CuIn<sub>2</sub>AsSe<sub>2</sub>(1 0 0) slab [I-4m2], 6.3 Å slab | GAM (remark: doubtful: it includes the strain energy of another functional's geometry) | E<sub>surf</sub>: 0.40 J/m^2
CsCl-type HfRu(1 1 0) slab, 9.1 Å slab | PBEsol | E<sub>surf</sub>: 2.56 J/m^2